Calculated properties

Formula & Method & Result \\
\hline
gaseous Zr(SiCl3)(NMe2)3 & PBE0-D3(BJ) & R(Zr-Si), central atom-ligand 2.754 angstrom; R(Zr-N), central atom-ligand 2.017 angstrom; IAO atomic charge at the Zr centre 1.17 e; atoms-in-molecules (AIM) charge of the central Zr atom 2.21 e \\
gaseous Zr(SiH3)(OMe)3 & PBE0-D3(BJ) & R(Zr-Si), central atom-ligand 2.775 angstrom; R(Zr-O), central atom-ligand 1.909 angstrom; IAO atomic charge at the Zr centre 1.43 e; atoms-in-molecules (AIM) charge of the central Zr atom 2.41 e \\